Simulation summary

θ-Al2O3 (C2/m), Hf on the Al site (Hf_Al), energetically preferred configuration in each charge state | DFT (r2SCAN) (remark: not checked against measurements) | transition level above valence band (+1/0): 4.76 eV | pressure coefficient of the transition level's height above the valence band (+1/0): 6 meV/GPa | pressure coefficient of the transition level's depth below the conduction band (+1/0): 39 meV/GPa
GaN, Cd–vacancy defect pair (Cd_Ga–v_N), total spin moment of 0 μB in the +2 charge state and 1 μB in the +1 charge state | DD-r²SCAN (remark: one charge is never the lowest (negative U)) | transition level above valence band (+2/+1): 0.88 eV | transition level below conduction band (+2/+1): 2.81 eV
zinc-blende Ge0.5Si0.5, La on the Ge site (La_Ge) | r²SCAN with HSE06 band edges (remark: not converged with the cell's size; less sure for a partly filled d or f shell; a charge may not be stable; this method missed its lab check) | transition level above valence band (+1/0): 0.31 eV | transition level below conduction band (+1/0): 0.78 eV | transition level above valence band (0/-1): 0.48 eV | transition level below conduction band (0/-1): 0.62 eV
an adatom of W on free-standing monolayer h-BN | dielectric-dependent range-separated hybrid r²SCAN (remark: such values missed their lab check) | transition level above valence band (+1/0): 2.88 eV | transition level relative to the vacuum level (+1/0): -4.97 eV | transition level above valence band (0/-1): 6.50 eV | transition level relative to the vacuum level (0/-1): -1.35 eV
beta-Ga2O3, Sn–vacancy defect pair (Sn_Ga–v_Ga), energetically preferred configuration in each charge state | DD-r²SCAN (remark: its two charges lie on unlike sites or axes; not checked against measurements) | transition level above valence band (0/-2): 2.66 eV | pressure coefficient of the transition level's height above the valence band (0/-2): 15 meV/GPa | pressure coefficient of the transition level's depth below the conduction band (0/-2): 30 meV/GPa
B4C (Cm), Ta interstitial (Ta_i) | G0W0 from r²SCAN + r²SCAN relaxation energies (remark: a lower state may be missing; spin-orbit coupling matters here, and is left out; less sure for a partly filled d or f shell; a charge may not be stable; the host's gap may be too narrow; not converged with the cell's size; not checked against measurements) | transition level above valence band (+1/0): 2.40 eV | transition level above valence band (0/-1): 2.48 eV
Sb adatom on free-standing monolayer 2H-MoSe2 | hybrid DFT (HSE06) (remark: such values missed their lab check) | transition level above valence band (+1/0): 0.46 eV | transition level below conduction band (+1/0): 1.52 eV | transition level relative to the vacuum level (+1/0): -5.26 eV
Cl on S's site in free-standing monolayer WSSe (Janus 2H) | dielectric-dependent range-separated hybrid r²SCAN (remark: such values missed their lab check) | transition level above valence band (+1/0): 1.78 eV | transition level below conduction band (+1/0): 0.98 eV | transition level relative to the vacuum level (+1/0): -4.33 eV | transition level above valence band (0/-1): 2.61 eV | transition level below conduction band (0/-1): 0.15 eV | transition level relative to the vacuum level (0/-1): -3.51 eV
monoclinic HfO2 (P21/c), Rh on Hf's site, net spin 0 μB at charge -1 and 1 μB at charge -2 | DD-r²SCAN | transition level above valence band (-1/-2): 4.51 eV | transition level below conduction band (-1/-2): 2.07 eV
Sn interstitial in a-Si3N4, energetically preferred site of each cell, arithmetic mean over cells | r²SCAN+rVV10 on r²SCAN geometries (remark: not checked against measurements; a learned potential made the glass; the guest binds to a flaw of the glass in some cells; a charge between them is left out, as it didn't stay on the guest) | transition level above valence band (+2/0): 1.42 eV
GaAs, Sb on the Ga site (Sb_Ga) | hybrid DFT (HSE06) (remark: spin-orbit coupling matters here, and is left out) | transition level above valence band (+2/+1): 0.78 eV | transition level below conduction band (+2/+1): 0.58 eV | transition level above valence band (+1/0): 1.12 eV | transition level below conduction band (+1/0): 0.23 eV
β-Si3N4 (P63/m), Nb on Si's site, net spin 1 μB at charge -2 and 0 μB at charge -3 | DD-r²SCAN (remark: one charge is never the lowest (negative U)) | transition level above valence band (-2/-3): 6.48 eV | transition level below conduction band (-2/-3): 0.47 eV
extra ruthenium atom in amorphous SiOₓ where x = 1.5, energetically preferred site of each cell, arithmetic mean over cells | DFT (r2SCAN) (remark: not checked against measurements; the glass is a bond-switching model) | transition level above valence band (+1/0): 0.44 eV | transition level above valence band (0/-1): 2.53 eV
cubic Dy2O3, Si interstitial (Si_i) | G0W0 from r²SCAN + r²SCAN relaxation energies (remark: a lower state may be missing; the host's gap may be too narrow; not converged with the cell's size; not checked against measurements; 4f levels left out) | transition level above valence band (+2/0): 4.43 eV
added aluminum atom in sp²-hybridized amorphous BN, energetically preferred site of each cell, arithmetic mean over cells | PBEsol on r²SCAN geometries (remark: not checked against measurements; the glass is a bond-switching model; a charge between them is left out, as it didn't stay on the guest; inside a band) | transition level above valence band (+3/+1): -0.81 eV
Si adatom on free-standing monolayer 2H-MoTe2 | dielectric-dependent range-separated hybrid r²SCAN (remark: the same atoms are lower as another defect; such values missed their lab check) | transition level above valence band (+2/+1): 0.47 eV | transition level below conduction band (+2/+1): 1.43 eV | transition level relative to the vacuum level (+2/+1): -4.92 eV | transition level above valence band (+1/0): 0.83 eV | transition level below conduction band (+1/0): 1.07 eV | transition level relative to the vacuum level (+1/0): -4.56 eV
ferroelectric LiNbO3 (R3c), Ru interstitial (Ru_i) | r²SCAN with HSE06 band edges (remark: a lower state may be missing; less sure for a partly filled d or f shell; a charge may not be stable; the host's gap is unsure; the guest may have taken a host atom's site) | transition level above valence band (+3/+2): 2.82 eV | transition level below conduction band (+3/+2): 2.21 eV
Ge_Sn in free-standing monolayer SnO | dielectric-dependent range-separated hybrid r²SCAN (remark: one charge is never the lowest in HSE06 (negative U); an unsure charge correction; such values missed their lab check) | transition level above valence band (+2/+1): 1.49 eV | transition level below conduction band (+2/+1): 4.13 eV | transition level relative to the vacuum level (+2/+1): -5.57 eV
single Ga vacancy in a freestanding GaSe monolayer | r²SCAN+rVV10 (remark: such values missed their lab check) | transition level above valence band (+1/0): 0.21 eV | transition level below conduction band (+1/0): 2.38 eV | transition level relative to the vacuum level (+1/0): -5.87 eV | transition level above valence band (0/-1): 0.69 eV | transition level below conduction band (0/-1): 1.90 eV | transition level relative to the vacuum level (0/-1): -5.39 eV
alpha-quartz SiO2 (P3221), S on O's site next to a vacancy of O, net spin 1 μB at charge +1 and 0 μB at charge 0, in a metastable form at charge +1 | HISS (remark: one charge is never the lowest (negative U); this method missed its lab check) | transition level above valence band (+1/0): 2.30 eV | transition level below conduction band (+1/0): 6.67 eV
As_Se in free-standing monolayer InSe | dielectric-dependent range-separated hybrid r²SCAN (remark: such values missed their lab check) | transition level above valence band (+1/0): 0.41 eV | transition level below conduction band (+1/0): 2.77 eV | transition level relative to the vacuum level (+1/0): -6.54 eV | transition level above valence band (0/-1): 1.56 eV | transition level below conduction band (0/-1): 1.61 eV | transition level relative to the vacuum level (0/-1): -5.38 eV
MgO, As on the O site (As_O) | r²SCAN with HSE06 band edges (remark: an unsure finite-size correction; the host's gap may be too narrow; this method missed its lab check) | transition level above valence band (+5/+4): 0.75 eV | transition level below conduction band (+5/+4): 5.79 eV | transition level above valence band (+4/+3): 1.04 eV | transition level below conduction band (+4/+3): 5.50 eV
Pt-for-W substitution in a freestanding 2H-phase WSe2 monolayer | dielectric-dependent range-separated hybrid r²SCAN (remark: such values missed their lab check) | transition level above valence band (+1/0): 0.60 eV | transition level below conduction band (+1/0): 1.98 eV | transition level relative to the vacuum level (+1/0): -5.17 eV | transition level above valence band (0/-1): 1.64 eV | transition level below conduction band (0/-1): 0.93 eV | transition level relative to the vacuum level (0/-1): -4.12 eV
bixbyite In2O3 (Ia-3), N–N defect pair (N_O–N_O), energetically preferred configuration in each charge state | DD-r²SCAN (remark: not checked against measurements) | transition level above valence band (+2/+1): 3.03 eV | pressure coefficient of the transition level's height above the valence band (+2/+1): -21 meV/GPa | pressure coefficient of the transition level's depth below the conduction band (+2/+1): 57 meV/GPa